La3Zn2Sn2 (Immm)
functional: HSE06
calculated bandgap: 0.00 eV